Calculations on a Hf atom (bonded to 6 O at 2.08 to 2.22 Å; 2.9 Å into the amorphous HfO2 from the electrode's outer plane) in a stack of TiN(111)/a-HfO$_{2}$/TiN(111) stack with 5.2 extra O atoms per nm² with PBEsol ΔSCF on r²SCAN geometries (remark: atoms' shifts narrowly missed their lab check; one small model of the interface; the stack has a lower, rebuilt form; a final state screened by an electron from the metal, up to 1 eV under the poorly screened one; the oxide's binding energies are probably too high) yield a Hf 4f binding energy relative to gas-phase HfF$_{4}$ (solid referenced to the Fermi level, gas to the vacuum level) of -8.23 eV.

Calculations on a Hf atom (bonded to 6 O at 2.02 to 2.21 Å and 1 H at 2.15 Å; bonded to the added H; 3.2 Å into the monoclinic HfO2(010) from the electrode's outer plane) at H on O's site (1.8 Å into the monoclinic HfO2(010) from the electrode's outer plane) in a stack of m-HfO$_{2}$(010) between two Mo(110) contacts (5.6 extra O/nm²) with PBEsol ΔSCF on r²SCAN geometries (remark: atoms' shifts narrowly missed their lab check; one small model of the interface; a final state screened by an electron from the metal, up to 1 eV under the poorly screened one; the oxide's binding energies are probably too high) yield a Hf 4f binding energy relative to gas-phase HfF$_{4}$ (solid referenced to the Fermi level, gas to the vacuum level) of -8.71 eV.